formula & symmetry & system & functional & remark & result \\
\hline
Al$_3$NAs$_2$ & P3m1, no. 156 & - & MS1 & - & calculated bandgap energy 0.00 eV \\
FeCo2Ni2 & R3m & -1.5% biaxial strain in the (0001) plane & hybrid DFT (HSE06) & doubtful & volume per atom 11.5 Å^3/atom \\
Fe$_3$Ni & P2/m, no. 10 & - & BEEF-vdW & - & magnetic moment per atom 2.12 Bohr magnetons per atom \\
CdGa$_2$SiAs$_4$ & I$\bar{4}$2m, no. 121 & - & hybrid DFT (HSE06) & - & formation energy -0.33 eV per atom \\